Simulation summary

Formula & Space group & System & Functional & Remark & Mean electron mass [electron masses] \\
\hline
magnesium metasilicate (MgSiO3) & P21/c & biaxial ε∥ = +2%, (100) plane & r²SCAN+D3(BJ) & - & 0.44 \\
AlCdSbSe & R3m & - & HSE06 hybrid DFT & - & 0.13 \\
C10F8 & P21/c & uniaxially strained by +1.6% along [010] & rVV10 & doubtful & 7.48 \\
HgPbCs2Cl6 & Fm-3m & uniaxially strained by -2.4% along [111] & MS2 & doubtful & 0.29 \\
CuLaF6 & R-3m & - & DFT (PBEsol) & doubtful & 1.04 \\
AlAgGeO4 & I-4 & - & r2SCAN meta-GGA & - & 0.53 \\
In2Al2STe3 & P3m1 & +2% biaxial strain in the (0001) plane, other dimensions held & rev-vdW-DF2 & doubtful: the gap is so narrow that the bands may be inverted & 0.12 \\
BeZn2SeTe2 & P3m1 & - & PBEsol+D3(BJ) & - & 0.12 \\
C22H10Cl4N2 & P-1 & at 6 gigapascals & BEEF-vdW & - & 1.28 \\
H4Hg2N2BrCl & Pmm2 & +2.4% biaxial strain in the (001) plane & r2SCAN meta-GGA & - & 0.50 \\
BiCsS2 & R3m & lattice parameters set to RbBiS2 values & HSE06 hybrid DFT & - & 0.24 \\
GaAl3BP5 & Cm & +2% uniaxial deformation along [001], cell otherwise fixed & r2SCAN meta-GGA & - & 0.34 \\
Cs4Ag2PBi & Amm2 & - & WC & - & 0.24 \\
SnMgP2O8 & C2/m & biaxial ε∥ = -1%, (010) plane & r2SCAN meta-GGA & - & 0.57 \\
lithium metagermanate (Li2GeO3) & Imm2 & - & r2SCAN meta-GGA & - & 0.48 \\
AlInCu2S2Se2 & P1 & at 6 gigapascals & HSE06 hybrid DFT & - & 0.19 \\